Computed values

a-InZnO (In:Zn = 1:2), O atom (bonded to 1 In and 2 Zn; 2.96 Å from the defect) at an O vacancy holding one H (charge +1; as H on metal; the missing O was bonded to 2 In and 2 Zn; nearest metals Zn at 1.9 Å, In at 2.3 Å, Zn at 2.6 Å, In at 2.7 Å and Zn at 3.1 Å)
functional: DFT-r2SCAN
remark: not checked against measurements; a learned potential made the glass; without the cell's charged background, about 0.2 eV higher per unit of positive charge; with the core hole its sign may differ
initial-state contribution to the O 1s binding energy shift from the average over O atoms in the defect-free film: 0.00 eV
initial-state O 1s core-level shift (CLS) from the same atom's binding energy in the pristine structure: 0.01 eV

β-Ga2O3 (C2/m), Li on Ga's site next to interstitial Li, charge 0, spin 1/2, on the Ga site with 4 O at a mean 1.84 Å, about C1 symmetry, nucleus: O with 3 Ga at 1.85 to 1.99 Å, 2.5 Å from the atom with the most spin
functional: r2SCAN on HSE06 geometries
remark: a lower, rearranged state exists; in a test radical the isotropic part was over 25% off the all-electron value
¹⁷O hyperfine coupling (Axx + Ayy + Azz)/3: -39.5 MHz
electron–nuclear dipolar coupling constant T for ¹⁷O (A∥ = A_iso + 2T): -28.6 MHz

cubic InP (F-43m), Mg–P complex (Mg_{In}–P_{In}), lowest formation energy configuration for each q
functional: DFT-HSE06
P_min (q = -1, EF at VBM), lowest principal value of the elastic dipole tensor Pij (P > 0 for expansion): -9.8 eV
elastic dipole tensor, middle principal component, q = -1, EF at VBM, positive if the defect expands the lattice: -9.4 eV
largest principal value of the elastic dipole tensor in charge state -1 with the Fermi level at the VBM (positive for lattice expansion): -0.1 eV

C (Fd-3m), He interstitial at the Lomer dislocation, Burgers vector 1/2⟨110⟩, line along ⟨110⟩, glide plane (001), core structure: 5/7 ring, one defect per 10.1 Å of line
functional: dielectric-dependent r2SCAN hybrid on r2SCAN geometries
remark: the same calculation in r2SCAN missed its lab check in Si; the crystal between the cell's cores is strongly sheared
segregation energy to the dislocation for charge state 0, sign chosen so that positive means attraction: 3.51 eV

Bi-doped Si₃Ge (P-4m2, 1.56% of Ge sites substituted, 1.9×10²⁰ cm⁻³), ordered alloy supercell, periodic charge-neutral doping, pristine r2SCAN lattice constants, SOC not included
functional: DFT-r2SCAN
remark: the same calculation in HSE06 missed its lab check; the sampled k-points may miss some valleys
electron optical effective mass (undoped host, same electron concentration, jellium background): 0.451 m0
bare free-carrier plasmon energy of the impurity-free host with the same number of added electrons in jellium: 0.759 eV

protonolysis reaction Pt(OH)F₅(g) + H₂O(g) → Pt(OH)₂F₄(g) + HF(g)
functional: ωB97X-D3(BJ)
Pt–O internuclear separation for the new bond in the first-listed product: 1.88 Å
Pt–O Mayer bond order in the first product (new bond): 1.09
Hirshfeld partial charge on the Pt atom of the first product: 0.92 e
H–F internuclear separation for the new bond in the second-listed product: 0.93 Å
H-F Mayer BO (bond formed, product 2): 0.97

Ag diffusion along the coincidence interface of Cu(111) with Al-terminated α-Al2O3(0001), matched at 13:4 surface cells, rotated by 13.9°, Al2O3 strained by -4.2% and -4.2%
functional: DFT-r2SCAN
remark: this method missed its lab check; an idealized interface; metastable, as the host can rebuild around the defect; the cell's two interfaces act on each other across the thin layer
segregation energy relative to the most stable site in bulk Cu (negative = favourable): -0.66 eV

Ta₂N (P-3m1), unsupported nanowire of diameter 0.44 nm with its axis along [10-10], made, 6-atom Ta₄N₂ repeat unit, axial transport at 300 K
functional: DFT-r2SCAN
remark: not checked against measurements; magnetic here, unlike the bulk, perhaps spuriously; functionals differ widely on its moments; gapped, so only thermal carriers conduct and the value is very unsure
ballistic conductance Gb: 0.111 G₀
ballistic conductance normalised to cross-sectional area: 0.0571 ×10¹⁵ S/m²
ballistic G/A as a fraction of the bulk value: 0.0808
conductivity relative to bulk at the same constant relaxation time: 0.0389

α-quartz SiO2 (P3221), Ge on Si's site next to Mg on Si's site, charge -1, spin 1/2, about C1 symmetry, nucleus: Ge with 4 O at 1.73 to 1.74 Å, part of the defect, 1.74 Å from the atom with the most spin
functional: PBEsol on HSE06 geometries
remark: HSE06, which gave the structure, may spread the hole too far
CQ(⁷³Ge): 23.3 MHz
spin density integrated over the atom's Voronoi cell: -0.002 electrons

hydroxylated α-Al₂O₃(0001) with a bridging OH density of 15.3 nm⁻², band of the bend of OH bonded to two Al (the highest in wavenumber of 3 such; one mode per cell) at the reacting site before the step O-SiMe3* + AlMe3 → O-AlMe2* + SiMe4 (earlier: SiMe3(NMe2) binds at O-H and loses NMe2 as HNMe2), 1.4 nm² per periodic cell
functional: rev-vdW-DF2
remark: such values missed their lab check in r2SCAN+rVV10
band position (harmonic approximation): 946 cm^-1

monoclinic HfO2 (P21/c), C on O's site next to Ca on Hf's site, charge -1, spin 1/2, on the O site with 3 Hf at a mean 2.08 Å, about C1 symmetry, nucleus: Ca with 6 O at 2.20 to 2.41 Å, part of the defect, 2.93 Å from the atom with the most spin
functional: PBEsol on HSE06 geometries
remark: the isotropic part lacks core polarization
isotropic ⁴³Ca hyperfine coupling a: 0.54 MHz
anisotropic ⁴³Ca hyperfine constant b (A∥ = a + 2b): -0.07 MHz

interfacial Mn in the Rh(111)/N-TiN(111) coincidence interface (N-terminated TiN), 1 solute per 1.00 nm², 16:13 surface unit cell match, twist angle 13.9°, TiN strain -0.4% and -0.4%
functional: DFT-r2SCAN
remark: not checked against measurements; an idealized interface, with no sites tried inside the TiN
segregation energy at the most stable site, relative to a substitutional site in bulk Rh (negative = favorable segregation): -0.64 eV

TiN(111) surface with a complete O layer in place of the next N layer and H on a third of the O atoms, band of the antisymmetric Ti-O stretch of OH bonded to three Ti (8 modes per cell), 0.9 nm² per periodic cell
functional: DFT-PBEsol
remark: not checked against measurements; an idealized termination
IR band intensity per simulation cell (electric field along the surface normal): 0.0 km/mol

shorted FeCAP made of (001)-oriented Pca21 Hf₀.₅Zr₀.₅O₂ and (111)-oriented, tantalum-terminated TaN electrodes, 8 cation planes thick, ordered alloy, rock-salt TaN strained to fit the film, abrupt single-domain model, polarization counted from cubic fluorite, with 1/2 O added and 1/2 H added for each outermost cation at its top interface, polarized toward the top interface, at the interface that the polarization points toward
functional: r2SCAN+rVV10
remark: not checked against measurements; an electrode reconstructed
areal density of Zr(film)–Ta(electrode) contacts: 13.9 per nm²
shortest Zr(film)–Ta(electrode) distance: 3.12 Å
average Zr(film)–Ta(electrode) contact distance: 3.41 Å
areal density of Hf(film)–Ta(electrode) contacts: 11.4 per nm²
shortest Hf(film)–Ta(electrode) distance: 3.13 Å
average Hf(film)–Ta(electrode) contact distance: 3.33 Å

Si(110), with one H on each top Si atom, etch step (*Si)SiCl3 → *SiCl + SiCl2(g) (SiCl2 leaving; once the site has reacted with 2 HCl), 1.25 nm² cell
functional: HSE06-D3(BJ)//r2SCAN+rVV10 with a CCSD(T) cluster correction
remark: r2SCAN+rVV10 missed its lab check on barriers; a higher saddle may lie on the way; a lower path may exist; may include the relief of strain in an etched pit; other bonds change too
ΔE‡_rev (adsorbed products → TS): 1.64 eV

bare (010) surface of NiSi (space group Pnma, b < a and b < c), N atom (in C6H18N3Sn; bonded to 2 C and Sn, and to Si of the surface; N-C 1.49 Å, N-Sn 2.30 Å, N-surface Si 1.89 Å) of reacted Sn(NMe2)4 (split into C6H18N3Sn (on Ni and Si) and C2H6N (on Si)), surface coverage 0.44 nm⁻²
functional: r2SCAN+rVV10
remark: the thin slab distorts; the surface is metastable, as it has a lower form; other products may be lower
height h above the top non-H atom of the adsorbate-free slab: 1.9 Å